* tetragonal SrAu5Zn (I-4m2): HSE06 hybrid DFT formation energy -0.41 eV/atom
* rhombohedral In4N3Sb (R3m): HSE06 hybrid DFT formation energy 0.18 eV/atom
* Ga3P2Sb (Cm): HSE06 hybrid DFT formation energy -0.36 eV/atom
* tetragonal Mg2AuNi (P4/mmm): DFT (PBEsol) formation energy -0.33 eV/atom
* monoclinic InGa3N3As (Cm): r2SCAN+SOC formation energy -0.14 eV/atom
* Ca6Sn2NF (Fm-3m): mBEEF formation energy -1.33 eV/atom
* tetragonal TaWRu3Co3 (P4mm): r2SCAN meta-GGA formation energy -0.01 eV/atom
* rhombohedral Ca2PtCu3 (R-3m): PET-OMat-S (machine-learned potential) formation energy -0.40 eV/atom
* cubic BeZn3S4 (P-43m): DFT (PBEsol) formation energy -0.87 eV/atom
* monoclinic TiSe2 (titanium diselenide) (P21/c): SCAN (remark: doubtful: it includes the strain energy of another functional's geometry) formation energy -1.07 eV/atom
* orthorhombic Ba4BiAsO8 (Cmmm): rev-vdW-DF2 (remark: doubtful: it includes the strain energy of another functional's geometry) formation energy -2.37 eV/atom
* MAX-phase V2CGa: SOGGA11 formation energy -0.66 eV/atom
* Y5Pb2O12 (C2/m): MACE-MPA-0 (machine-learned potential) formation energy -2.71 eV/atom
* monoclinic KHI2 (C2/c): r2SCAN+D3(BJ)-ATM formation energy -0.99 eV/atom
* hexagonal Hf4C2AsSe (P-6m2): AM05 (remark: doubtful: it includes the strain energy of another functional's geometry) formation energy -1.15 eV/atom
* cubic CdHe2TiF6 (Fm-3m): SevenNet-l3i5 (machine-learned potential) formation energy -2.38 eV/atom